Simulation summary

## β-Si3N4(0001) slab terminated by 6.0 OH and 6.0 NH per square nanometer of surface, F atom (bonded to Mo; one of 5 alike) of intact adsorbed MoF6, coverage 0.67 per nm²
r2SCAN ΔSCF on r2SCAN+rVV10 geometries results
remark: not checked against measurements; the surface is metastable, as it has a lower form; a bond of the surface opens; less sure, as electrons probably drifted into a level that the hole pulls down
chemical shift ΔEb of the fluorine 1s binding energy relative to fluorine bonded to molybdenum in MoF6 vapour: -3.05 eV
electronic relaxation part of the fluorine 1s XPS shift, referenced to F attached to Mo in MoF6 vapour: -1.35 eV

## a-HfO2 with F coverage of 6.7 nm⁻², F atom (bonded to Hf of the surface) of reacted HF (split into F (on Hf) and H (on O)), coverage 0.84 per nm²
PBEsol ΔSCF on r2SCAN+rVV10 geometries results
remark: not checked against measurements; one small patch, and a learned potential made the glass; the surface is metastable, as it has a lower form; other products may be lower
chemical shift ΔEb of the fluorine 1s binding energy relative to fluorine bonded to hydrogen in HF vapour: -4.88 eV

## pristine (110) facet of rutile-type TiO2, F atom (in F4Mo; bonded to Mo, and to Ti of the surface) of reacted MoF6 (split into F4MoO (with O from the slab, on O and Ti) and 2 × F (on Ti)), coverage 0.87 per nm²
r2SCAN ΔSCF on r2SCAN+rVV10 geometries results
remark: not checked against measurements; other products may be lower
chemical shift ΔEb of the fluorine 1s binding energy relative to fluorine bonded to molybdenum in MoF6 vapour: -2.71 eV
initial-state contribution to the F 1s core-level shift relative to F bonded to Mo in gas-phase MoF6: -1.30 eV
electronic relaxation part of the fluorine 1s XPS shift, referenced to F attached to Mo in MoF6 vapour: -1.41 eV

## dried a-SiO2 slab with a free OH coverage of 1.4 nm⁻² and strained Si exposed at the surface, F atom (bonded to Si of the surface; one of 2 alike) of reacted ClF3 (split into ClFO (with O from the slab, with no bond to the surface) and 2 × F (on Si)), coverage 0.69 per nm²
HSE06 ΔSCF on r2SCAN+rVV10 geometries results
remark: not checked against measurements; one small patch, and a learned potential made the glass; the surface is metastable, as it has a lower form; other products may be lower
F 1s core-electron binding-energy shift relative to molecular ClF3 in the gas phase, F bound to Cl, mean over 3 atoms: -0.68 eV

## hydroxylated α-Al2O3(0001), with 15.3 bridging OH per nm², F atom (bonded to 2 Al of the surface) of reacted PF5 (split into F4HOP (with OH from the slab, with no bond to the surface) and F (on Al)), coverage 0.73 per nm²
r2SCAN ΔSCF on r2SCAN+rVV10 geometries results
remark: not checked against measurements; other products may be lower
F 1s core-electron binding-energy shift relative to molecular PF5 in the gas phase, F bound to P, mean over 5 atoms: -5.33 eV
ΔBE_i(F 1s) vs. gas-phase PF5 (F bonded to P), mean over 5 such atoms: -3.56 eV
screening-induced part of the F 1s core-level shift relative to the average of 5 F atoms bonded to P in free PF5 molecules: -1.77 eV

## ZrSiO4 (I41/amd), (V_O–F_O) defect complex, charge -1, atom: F with 2 Zr at 2.09 to 2.28 Å, 1 O at 2.42 Å and 1 Si at 2.42 Å, part of the defect
r2SCAN ΔSCF results
remark: such values missed their lab check, which had only other elements
F 1s XPS chemical shift vs. F on the O site (q = +1): -3.54 eV
initial-state component of the F 1s XPS chemical shift, referenced to fluorine substituting for oxygen in the +1 charge state: -2.82 eV
final-state contribution to the F 1s core-level shift relative to F on the O site in charge state +1: -0.72 eV

## clean Ir(111) surface, F atom (in F5W; bonded to W; F-W 1.89 Å) of the adsorbed product of the step WF6 → WF5* + F*, coverage 0.98 per nm²
PBEsol ΔSCF on r2SCAN+rVV10 geometries results
remark: not checked against measurements; the product may have lower forms; a charge-transfer final state, so the main line may lie higher
ΔBE(F 1s) vs. F bonded to W in WF6(g) (adsorbate-free surface work function Φ added): -4.40 eV

## silicon (111) surface with one CH3 bonded to every outermost atom, F atom (bonded to Si of the surface) of reacted ClF3 (split into ClF (with no bond to the surface), CH3F (with CH3 from the slab, with no bond to the surface) and F (on Si)), coverage 0.87 per nm²
PBEsol ΔSCF on r2SCAN+rVV10 geometries results
remark: not checked against measurements; other products may be lower
F 1s core-electron binding-energy shift relative to molecular ClF3 in the gas phase, F bound to Cl, mean over 3 atoms: -3.68 eV

## bare TiN (100) substrate, F atom (bonded to C, and to Ti of the surface) of intact adsorbed CF3, coverage 0.86 per nm²
PBEsol ΔSCF on r2SCAN+rVV10 geometries results
remark: not checked against measurements
ΔBE(F 1s) vs. F bonded to H in HF(g) (adsorbate-free surface work function Φ added): -5.17 eV

## 2H-MoS2 (P63/mmc), F on S's site next to Nb on Mo's site, 2H polytype, at the measured lattice, charge 0, atom: F with 2 Mo at 2.21 Å, 1 Nb at 2.22 Å and 1 S at 2.82 Å, part of the defect
r2SCAN ΔSCF results
remark: such values missed their lab check, which had only other elements
F 1s XPS chemical shift vs. F on the S site (q = -1): 2.22 eV
initial-state component of the F 1s XPS chemical shift, referenced to fluorine substituting for sulfur in the -1 charge state: 1.99 eV
final-state contribution to the F 1s core-level shift relative to F on the S site in charge state -1: 0.23 eV

## uncovered (111) face of In2O3 in its bixbyite form, F atom (bonded to 2 In of the surface) of reacted XeF2 (split into FXe (on O) and F (on In)), coverage 0.56 per nm²
HSE06 ΔSCF on r2SCAN+rVV10 geometries results
remark: not checked against measurements; other products may be lower
chemical shift ΔEb of the fluorine 1s binding energy relative to fluorine bonded to xenon in XeF2 vapour: -2.69 eV

## wurtzite BeO, (H_i–F_O) defect complex, charge -2, atom: F with 3 Be at 1.46 to 1.75 Å, part of the defect
HSE06 ΔSCF on r2SCAN geometries results
remark: such values missed their lab check, which had only other elements
F 1s XPS chemical shift vs. F on the O site (q = +1): -3.98 eV

## bare Ta(110), F atom (bonded to 3 Ta of the surface; one of 3 alike) of reacted ClF3 (split into Cl (on Ta) and 3 × F (on Ta)), coverage 0.81 per nm²
RPBE ΔSCF on r2SCAN+rVV10 geometries results
remark: not checked against measurements; other products may be lower
ΔEB(F 1s) + Φ(adsorbate-free surface), relative to the average over 3 F bonded to Cl in gaseous ClF3: -2.93 eV

## Mo(110) slab with a p(2×1) array of O adatoms in threefold-coordinated hollows (½ monolayer), F atom (bonded to C; one of 3 alike) of intact adsorbed hexafluorobutadiene, coverage 0.89 per nm²
PBEsol ΔSCF on r2SCAN+rVV10 geometries results
remark: not checked against measurements; a bond of the surface opens
ΔEB(F 1s) + Φ(adsorbate-free surface), relative to the average over 3 F bonded to C in gaseous C4F6: -2.92 eV

## bare RuAl(110), F atom (bonded to Al of the surface; one of 2 alike) of reacted ClF3 (split into Cl (on Al and Ru), F (on Al and Ru) and 2 × F (on Al)), coverage 1.00 per nm²
r2SCAN ΔSCF on r2SCAN+rVV10 geometries results
remark: not checked against measurements; other products may be lower
ΔEB(F 1s) + Φ(adsorbate-free surface), relative to the average over 3 F bonded to Cl in gaseous ClF3: -4.29 eV
initial-state part of the F 1s shift (relative to F bonded to Cl in gaseous ClF3, a mean over 3 such atoms, after adding the adsorbate-free surface's work function): -1.53 eV
final-state (screening) part of the F 1s shift (relative to F bonded to Cl in gaseous ClF3, a mean over 3 such atoms, after adding the adsorbate-free surface's work function): -2.76 eV

## (2×1)-reconstructed Ge(100) surface with one Ge–OH and one Ge–H per dimer, all Ge–OH on the same side of the row, F atom (bonded to Ge of the surface) of reacted NF3 (split into F2N (on Ge) and F (on Ge)), coverage 0.78 per nm²
HSE06 ΔSCF on r2SCAN+rVV10 geometries results
remark: not checked against measurements; other products may be lower
chemical shift ΔEb of the fluorine 1s binding energy relative to fluorine bonded to nitrogen in NF3 vapour: -5.85 eV